First-principles data

Within DFT-PBEsol, Cl impurity at the Σ9 (221)[1-10] symmetric tilt grain boundary in face-centered cubic Cu (one impurity atom per 0.77 nm²) (remark: the same calculation in r2SCAN missed its lab check) is found to have a segregation energy at the most stable site, relative to a substitutional site in bulk Cu (negative = favorable segregation) of -0.70 eV.
Within PBEsol ΔSCF on r²SCAN geometries, titanium-site tungsten in antiferrodistortive STO (charge +2, atom: Ti with 6 O at 1.93 to 1.98 Å, 5.5 Å from the defect) (remark: such values missed their lab check, which had only other elements) is found to have a binding-energy shift of the Ti 2p photoemission peak from its position in the defect-free material of 0.06 eV.
Within DFT-PBEsol, Ga2PtLi (Fm-3m) (remark: not checked against measurements) is found to have a ρλ at constant λ of 11.0 ×10⁻¹⁶ Ω m².
Bis(ethylbenzene)molybdenum adsorbed on a full inhibitor layer of bis(dimethylamino)dimethylsilane (bound by SiMe2(NMe2)2 + H* → SiC4H12N* + C2H7N; 2.1 per nm²), less one molecule per cell, on a-SiO2 with a surface OH coverage of 4.1 per nm² (surface cell area 1.45 nm², p = 10 Pa) was studied in transition-state theory on rev-vdW-DF2//r²SCAN+rVV10 (remark: not checked against measurements; one patch of a glass that a learned potential made; the reference layer relaxed to a lower form; the slab has a lower form; with estimated vibrations), where its log10 of the equilibrium fractional coverage by the intact molecule at 250 °C, ignoring reactions equals -7.2.
AlAuLu (P-62m) (r2SCAN lattice parameters and atomic positions) was studied in HSE06 + Boltzmann transport with a constant mean free path (remark: the same calculation in r2SCAN missed its lab check; so anisotropic that a polycrystal's value can lie far from the mean), where its nH(295 K) from the magnitude of the mean Hall coefficient equals 1.36 ×10²² cm⁻³ and its Hall mobility at 295 K divided by the mean free path in nm equals 2.79 cm2/V·s.
The surface step with line direction [-12-10] on the (10-10) plane of ruthenium (P63/mmc) (single-height step modelled by the stepped (20-21) surface without reconstruction, terraces 8.5 Å across ending in two closely spaced planes, edge termination most favoured by PBEsol, whose most undercoordinated atom is 8-coordinate Ru) was studied in DFT-PBEsol (remark: such dipoles came out smaller than the few measured ones), where its step dipole per period along the edge (positive values lower the work function) equals -0.043 D.
Within CCSD(T)//ωB97X-D3(BJ), the electron-impact fragmentation of BHF gas into the cation BH⁺ and the atomic anion F⁻ (remark: not checked against measurements) is found to have a thermochemical threshold at 0 K of 12.64 eV.
Within ωB97X-D3(BJ), gaseous InCl(NH3)⁻ (doublet, in loosely held pieces, anion of: amminechloroindium) is found to have a zero-point vibrational energy of 1.007 eV, a min. harmonic vib. freq. of 72 cm⁻¹ and a highest harmonic frequency ω_max of 3601 cm⁻¹.
Within harmonic transition-state theory on RPBE//rev-vdW-DF2, the reaction Ti(CH3)* → Ti* + CH3* on Si-terminated TiSi(210) (axes b < c < a) is found to have a log10 of the forward rate constant in s⁻¹ at 200 °C of 3.0, a log10 of the forward rate constant in s⁻¹ at 300 °C of 4.9, a log10 of the forward rate constant in s⁻¹ at 400 °C of 6.1 and a log10(k_rev/s⁻¹) at 300 °C, per site at unit coverages of 12.6.
Within transition-state theory on optB88-vdW//r²SCAN+rVV10, the reaction O-H* + MoCl5 → O-MoCl4* + HCl at a full inhibitor layer of acetylacetone (enol) (bound by Hacac + OH* → C5H7O2* + H2O; 2.8 per nm²), less one molecule per cell, on Cu2O(100) with bridging OH at an areal density of 5.6/nm², standing in for copper's native oxide (surface cell area 1.43 nm², p = 10 Pa) (remark: not checked against measurements; an unconfirmed saddle; with estimated vibrations) is found to have an Arrhenius parameter Ea for the rate constant from the adsorbed state at 400 °C of 0.94 eV, a log10(k/s⁻¹) from the adsorbed state at 400 °C of 6.2 and a log10 γ (γ = reaction probability per collision) at 400 °C of 0.0.
cyclo[CH2CH2CH2CHCH]* -> cyclo[CH2CH2CHCHCH]* + H* on Si-terminated TaSi2(10-12) was studied in optB88-vdW//rev-vdW-DF2 (remark: not checked against measurements), where its reaction energy with each species adsorbed separately equals 0.06 eV.
A freestanding 3.94 nm (100) film of molybdenum (Im-3m) (25 monolayers) was studied in DFT-r2SCAN (remark: not checked against measurements), where its energy per atom relative to the bulk crystal at 0 K equals 0.174 eV per atom and its surface excess energy based on nominal area at 0 K equals 3.51 J/m2.
Within DFT-PBEsol, RuAl (Pm-3m) (under a constant hydrostatic pressure of 8 GPa, in tension along [100], other stresses relaxed, stress and strain counted from the hydrostatic state) is found to have a true tensile stress at 15% strain of 26.1 GPa, a true tensile stress at 16.2% strain of 25.7 GPa and a true tensile stress at 17.5% strain of 24.4 GPa.
Within r²SCAN+rVV10, isolated Re atom on substrate-free 1H-MoS2 single layer with two side-by-side through-thickness S divacancies (at the top of the penetration barrier) is found to have a sheet distortion energy (E_dist) of 3.59 eV.
A freestanding 1.04 nm (100) film of rhodium aluminide (Pm-3m) (7 atomic layers, symmetric Al termination) was studied in DFT-r2SCAN (remark: this method missed its lab check on elements' work functions; the relaxation wasn't fully converged; magnetic here, unlike the bulk, perhaps spuriously), where its electron work function equals 3.97 eV.
B3-type GaN with cation-site occupancies of 16.7% Zn and 16.7% Hf (unstressed, disorder represented by a single Ga32Zn8Hf8N48 quasirandom cell) was studied in DFT-PBEsol (remark: not checked against measurements), where its relative energy with respect to the wurtzite phase equals 7.1 meV per formula unit.